BiSnCo$_2$VTi (201) (space group #115), non-spin-polarized by DFT-r2SCAN (remark: may be polar) → surface energy σ 1.91 J/m2
Ho2AlGe2 (space group Immm), (110) surface by DFT-r2SCAN → surface energy σ 1.14 J/m2
Hf$_5$Si$_4$ (102) (space group #92) by DFT-r2SCAN → surface energy σ 2.17 J/m2
TaGdCe$_2$Rb$_8$S$_{12}$ (110) (space group #5) by r2SCAN+rVV10 → surface energy σ 0.47 J/m2
Nb2S3 (space group P6322), (11-24) surface by DFT-r2SCAN → surface energy σ 1.36 J/m2
BiSrSbO$_6$ (0001) (space group #149) by DFT-r2SCAN → surface energy σ 0.82 J/m2
OsWSi (111) (space group #216) by DFT-r2SCAN → surface energy σ 2.53 J/m2
Re$_2$O$_7$ (2$\bar{1}$$\bar{1}$3) (space group #148) by DFT-r2SCAN (remark: perhaps lowered by a distortion) → surface energy σ 0.08 J/m2
SrHf(BO<sub>3</sub>)<sub>2</sub> (space group #148), (10-14)-oriented surface by DFT-r2SCAN → surface energy σ 0.89 J/m2
HfSb2 (space group I4/mcm), (112) surface by r2SCAN+rVV10 → surface energy σ 1.14 J/m2
AlOs$_2$Fe$_2$Ti$_2$Sb (100) (space group #115), non-spin-polarized by DFT-r2SCAN → surface energy σ 2.78 J/m2
Hf2Ru4SnGe (space group P4/mmm), (112) surface by DFT-r2SCAN → surface energy σ 2.18 J/m2